According to LAK on r2SCAN geometries, a Zn atom (bonded to 5 O; 2.65 Å from the defect) at an O vacancy (charge +2; the missing O was bonded to 2 In and 1 Ga; nearest metals In at 2.2 Å, Ga at 2.7 Å, Zn at 2.7 Å, In at 2.7 Å and Zn at 3.0 Å) in amorphous In-Ga-Zn oxide (In:Ga:Zn = 2:1:1) (remark: such values missed their lab check; a learned potential made the glass) has a ⁶⁷Zn quadrupole coupling C_Q (eQV_zz/h) of 7.3 MHz.
At the transition-state theory on optB88-vdW//r2SCAN+rVV10 level, bis(ethylcyclopentadienyl)ruthenium adsorbed on a full inhibitor layer of HCOOH (bound by HCOOH → CHO2* + ½ H2; 6.7 per nm²) on bare (111) face of copper (supercell area 1.48 nm², p_gas = 10 Pa) (remark: not checked against measurements; with estimated vibrations) shows a log₁₀ of the equilibrium fractional surface coverage of the undissociated molecule at 250 °C, reactions excluded of -4.1.
According to DD-PBE0 on HSE06 geometries, interstitial H in MgO in Fm-3m (charge 0, spin 1/2, about Td symmetry, nucleus: Mg with 6 O at 2.06 to 2.11 Å, 3.51 Å from the atom with the most spin, mean of 12 alike) (remark: this charge is never the stable one) has a ²⁵Mg quadrupolar coupling constant CQ of -2.33 MHz and a spin-up minus spin-down electron count in the atom's Voronoi cell of 0.002 electrons.
According to harmonic transition-state theory on RPBE//rev-vdW-DF2, the reaction CH3O* → CH3* + O* on Al-terminated γ-TiAl(110) (remark: may include the slab's own magnetism; the program warned about an electronic state) has a log10 kf(200 °C) in s⁻¹ of 1.3, a log10 kf(300 °C) in s⁻¹ of 3.5 and a log10 kf(400 °C) in s⁻¹ of 5.1.
According to r²SCAN, Mo interstitial migration in NbN (niobium nitride) in P6̄m2, No. 187 has a QTAIM charge of Mo in the ground-state configuration of 0.63 e, a m_Mo, lowest-energy state of 0.0 μ_B, a relaxation volume in the lowest-energy state of 28.6 Å^3, a minimum Mo-N distance in the ground state of 1.90 angstrom and a minimum Mo-Nb distance in the ground state of 2.26 angstrom.
According to DD-PBE0 on HSE06 geometries, a Fe-on-Hf substitution in monoclinic hafnium oxide in P2₁/c, No. 14 (charge +1, spin 5/2, about C1 symmetry, nucleus: O with 3 Hf at 2.04 to 2.17 Å, 4.01 Å from the atom with the most spin) has an a_iso(¹⁷O) of -1.91 MHz, a ¹⁷O anisotropic HFCC A_aniso (A∥ = A_iso + 2A_aniso) of -1.77 MHz, a ¹⁷O quadrupole coupling constant of 1.28 MHz and a spin-up minus spin-down electron count in the atom's Voronoi cell of 0.046 electrons.
At the r2SCAN+rVV10 level, the reaction CH4(g) → CH3* + H* (dissociative adsorption; CH3 goes to the Ga rest atom and H to the Ga adatom) at an adatom and the nearest rest atom (bare Ga and bare Ga) on clean GaN(0001)-(2×2) surface with Ga adatoms (1.05 nm² simulation cell) shows a C–Ga distance for the bond formed in the reaction, in the product of 1.97 angstrom and a H–Ga distance for the bond formed in the reaction, in the product of 1.84 angstrom.
According to r²SCAN, Ga on Si's site at the single Shockley stacking fault (4,2) on (0001) in SiC (silicon carbide) in P6₃mc, No. 186 (6H polytype, Zhdanov symbol read towards the Si-terminated face, charge state q = -1) (remark: not checked against measurements) has a dopant segregation energy at the site closest to the fault plane, taken from the side of the polar fault with the lower dopant energy, negative values meaning segregation is favored of 0.011 eV and a minimum segregation energy over sites near the planar fault, for the side of the polar fault on which the defect has the lower energy, negative if bound to the fault of -0.043 eV.
At the ωB97M-V without VV10//ωB97X-D3(BJ) level, gaseous CH2FI (name: fluoroiodomethane) (remark: not checked against measurements) shows an orientationally averaged static electronic polarizability of 7.46 Å^3.
At the r2SCAN + T-matrix and Boltzmann transport level, Na at an interstitial site in Ge (germanium) (charge state +1, free-carrier scattering neglected, defect concentration 1 × 10²⁰ cm⁻³) (remark: this method missed its lab check on dopants that give free carriers) shows a κL (300 K, boundary MFP 20 nm) of 6.69 W/m-K, a κL (300 K, boundary MFP 100 nm) of 13.9 W/m-K and a κL (300 K, boundary MFP 1000 nm) of 26.3 W/m-K.
According to RPBE, Nb solute at the Σ7(213̄0)[0001] STGB in hcp Ru (0.61 nm² per solute atom) (remark: the same calculation in r2SCAN missed its lab check) has a minimum segregation energy over all sites, relative to a substitutional site in bulk Ru (negative if bound) of -1.05 eV.
According to r2SCAN+rVV10 on rescaled PBEsol geometries, the step along [01-1] (that of faces tilted towards (111)) on the (211) surface of Mo (molybdenum) in Im3̄m, No. 229 (no reconstruction, monolayer-high, from the (533) vicinal surface with 14.4 Å wide terraces) (remark: this method missed its lab check; not converged with the slab's thickness or the k-mesh; depends on the convention for the terraces' area, here their perpendicular projection) has a step formation energy E_step per unit cell along the step of 357 meV and a formation energy per unit length of step edge of 80.1 meV/Å.
At the r2SCAN+rVV10 level, tetragonal (P42/nmc) HfO2 with Be on 3.12% of the cation sites and compensating vacancies on 1.56% of the O sites (clamped to the polar phase's (111) plane at +2% biaxial strain, in its own lowest orientation, one quasi-random Hf31BeO63 cell) (remark: the tetragonal cell is distorted, and is tetragonal only on average) shows a Be effective coordination number of 3.9, a mean bond length at Be sites of 1.654 angstrom, a Hf effective coordination number of 6.5, a mean bond length at Hf sites of 2.130 angstrom, an O effective coordination number of 3.2 and a mean bond length at O sites of 2.109 angstrom.
At the HSE06-D3(BJ)//r2SCAN+rVV10 level, the etch step Cl(g) → Cl (on the site's own Si), with none of the surface's bonds parted (the first reaction of Cl• near the Si-Si back bond of (*Si)3SiCl) on Si(111) covered by 1 ML H (one per top Si atom) (in-plane supercell area: 1.15 nm2) (remark: not checked against measurements; its electronic state is in doubt; without the halogen atom's spin-orbit coupling) shows a reaction energy with the separated reactants as the zero of energy of -0.97 eV.
According to GGA-PBEsol, Ruddlesden-Popper-type Ba₃Hf₂O₇ (monodomain I4/mmm phase under (001) epitaxial strain of 0%, referred to ideal Ruddlesden-Popper axes a ≤ b, fixed-strain response at 0 K) (remark: not checked against measurements) has a mean static dielectric constant ε0 of 35.2, a static dielectric constant perpendicular to the film of 23.3, an εa(0) of 41.1, a static κ along the b axis of 41.1 and a static εr along c of 23.3.
According to RPBE//rev-vdW-DF2, COOH adsorbed on Rh(111) precovered with 6.0 Cl per nm² (1.01 nm² cell) (remark: the same calculation in rev-vdW-DF2 missed its lab check on clean surfaces) has a formation energy referenced to gas-phase H₂O, CH₄ and H₂ of 2.31 eV and a ΔE_ads relative to the clean surface (positive = weaker adsorption) of 0.31 eV.
According to ωB97M-V//ωB97X-D3(BJ), the gas-phase dissociation TiCl(OMe)3⁻ → TiCl(OMe)2 + OCH3⁻ (remark: not checked against measurements) has a reaction energy for dissociation at 0 K of 3.45 eV.
At the r2SCAN+rVV10 level, the removal of one surface atom as SiCl4(g) on rearranged NH₂- and NH-terminated amorphous Si₃N₄ surface at an adsorbed HCl coverage of 5.2 nm⁻² (in-plane supercell area: 1.16 nm2) (remark: not checked against measurements; a rebuilt layer, which a real surface needn't reach; an upper bound; one patch of a glass that a learned potential made) shows a removal energy of the most easily removed site found, with surface species providing any ligands of 4.53 eV.
According to r2SCAN+rVV10//rev-vdW-DF2, the reaction Mo(N(CH3)2)4* → Mo(N(CH3)2)3* + N(CH3)2* on Si-terminated tetragonal MoSi2(112) precovered with 3.6 N(CH3)2 per nm² (periodic surface cell of 1.65 square nanometres) (remark: the same calculation in rev-vdW-DF2 missed its lab check on clean surfaces' barriers; the clean surface's value is doubtful; DFT didn't follow the whole path; it binds differently on the clean surface) has a ΔETS relative to the clean surface (gas-phase reference for both) of 2.44 eV.
At the DD-PBE0 on HSE06 geometries level, Al on Zn's site next to interstitial O in InGaZnO4 in P2/m (Ga and Zn ordered in rows, charge 0, spin 1/2, about C1 symmetry, nucleus: O with 2 Ga at 1.83 to 1.88 Å and 2 Zn at 2.05 to 2.25 Å, 2.49 Å from the atom with the most spin) (remark: this charge is never the stable one) shows an a_iso(¹⁷O) of -18.9 MHz, a ¹⁷O anisotropic HFCC A_aniso (A∥ = A_iso + 2A_aniso) of -4.44 MHz, a ¹⁷O quadrupole coupling constant of 4.12 MHz and a spin-up minus spin-down electron count in the atom's Voronoi cell of 0.025 electrons.
According to HSE06 on r2SCAN geometries, an O atom (bonded to 2 In and 2 Ga; 3.43 Å from the defect) at interstitial H (charge +1; as a hydroxyl; nearest metals In at 2.6 Å, Ga at 2.8 Å, In at 2.8 Å, Ga at 3.0 Å and Ga at 3.0 Å) in amorphous indium gallium oxide with an atomic In:Ga ratio of 1:1 (remark: such values missed their lab check; a learned potential made the glass) has a NQCC C_Q for ¹⁷O of 1.29 MHz.
According to HSE06 ΔSCF, a Si atom (bonded to 2 N at 1.75 to 1.82 Å and 2 Si at 2.30 to 2.47 Å; 0.8 Å from the defect's centre; 3.9 Å into the amorphous Si3N4 from the interface at the Ga face (0001) of GaN) at an N vacancy (charge -1; 3.7 Å into the amorphous Si3N4 from the interface at the Ga face (0001) of GaN) in a stack of GaN with Si₃N₄ films on its polar faces (remark: atoms' shifts narrowly missed their lab check; one small model of the interface; includes a wider rearrangement of the stack; atoms move off their sites; the frozen core made Si's shifts 12% too large in test molecules) has an EB − ⟨EB⟩ for Si 2p (average taken inside the amorphous Si₃N₄ without the defect) of -2.23 eV.
According to PBE0-D3(BJ)//ωB97X-D3(BJ), the gas-phase dissociative ionization e⁻ + Hf(NMe2)2(OEt) → Hf(NMe2)2⁺ + OEt + 2 e⁻ (remark: not checked against measurements; a structure keeps a stray imaginary mode) has a minimum energy thermochemically required for the reaction at 0 K of 10.50 eV.
At the HSE06-D3//r2SCAN+rVV10 level, AlMeCl2 adsorbed on amorphous SiO2 with 4.1 OH per nm² (coverage 0.69 per nm², intact) (remark: the same calculation in r2SCAN+rVV10 missed its lab check; one small patch, and a learned potential made the glass; counts from the monomer, though the vapour can be largely dimers; the surface is metastable, as it has a lower form) shows a ΔE_ads (negative means binding) of -1.75 eV.
At the r2SCAN+rVV10 level, interstitial N at the coincidence interface of C54 TiSi2(001) with two sheets of graphene (one solute atom per 0.59 nm², matched at 1:4 surface cells, rotated by 0.1°, graphene strained by -2.8% and -3.4%, with a the shortest axis and c the longest) (remark: not checked against measurements; an idealized interface, with no sites tried inside the graphene; may not be fully relaxed) shows a ΔEFS of an interstitial solute, bulk TiSi₂ site to TiSi₂ fracture surface (negative if bound) of -2.29 eV.
According to PBE0-D3(BJ)//ωB97X-D3(BJ), an intermediate of the gas-phase silylation IrCp(CO)2 + SiH4 → Ir(SiH3)(CO)2 + CpH (singlet, whose only reacting bonds are the old Ir-C and the new Ir-Si) (remark: not checked against measurements) has an enthalpy minus the summed enthalpies of the isolated reactants, all at 298 K of 11.2 kJ mol⁻¹.
At the LC-ωPBE-D3(BJ)/SMD//B3LYP-D4 level, the aqueous cleavage of the Ge-O bond of GeF3-OSiH3 (a cluster model of SiGe's oxide) by H2O2 (keeping its O-O bond) (3 added explicit waters, c(etchant) = 1 mol/L, along the associative path) (remark: this method missed its lab check) shows a ΔG‡(25 °C, largest rise from reactants or any earlier minimum, incl. off-path) of 51.3 kJ mol⁻¹ and a log10 of the reaction rate per bond in 1/s from the Eyring equation at 25 °C with 1 M etchant of 3.8.
At the B2GP-PLYP-D3(BJ)//ωB97X-D3(BJ) level, gaseous Hf(NMe2)4 (name: tetrakis(dimethylamido)hafnium (TDMAH)) (remark: not checked against measurements) shows an ionisation energy (vertical) of 7.54 eV and an IP_ad of 6.89 eV.
At the ωB97X-D3(BJ) level, the product complex of the gas-phase ligand exchange Rh(hfac)(CO)2 + AlH3 → RhH(CO)2 + AlH2(hfac) (singlet; hfac: hexafluoroacetylacetonate) shows an aluminum–oxygen distance for the bond that the reaction forms of 1.88 angstrom and an Al-O Mayer bond order (bond formed by the reaction) of 1.30.
At the PBE0-D3(BJ)//ωB97X-D3(BJ) level, the gas-phase dissociative ionization e⁻ + (CF3)2CHOH → CF3CHOH + CF3⁺ + 2 e⁻ (parent molecule: hexafluoroisopropanol) shows a minimum energy thermochemically required for the reaction at 0 K of 12.65 eV.
According to ωB97X-D3(BJ), gaseous Bi(NMe2)2 (name: bis(dimethylamido)bismuth) has a Hirshfeld charge on Bi of 0.34 e, a Hirshfeld charge on each NMe2 ligand of -0.17 e, a Bi Hirshfeld spin population of 0.79 and a Hirshfeld spin population ρs of each NMe₂ ligand of 0.10.
According to r²SCAN, an O atom (bonded to 3 In; 2.78 Å from the defect) at an O vacancy holding one H (charge +1; as H on metal; the missing O was bonded to 3 In; nearest metals In at 2.1 Å, In at 2.2 Å, In at 2.3 Å, In at 3.5 Å and In at 3.8 Å) in a-InGaZnO (In:Ga:Zn = 10:1:1) (remark: not checked against measurements; a learned potential made the glass; without the cell's charged background, about 0.2 eV higher per unit of positive charge; with the core hole its sign may differ) has an initial-state chemical shift of the O 1s binding energy from its mean in the defect-free film of -0.12 eV and an initial-state ΔBE(O 1s) vs. the same atom without the defect of 0.18 eV.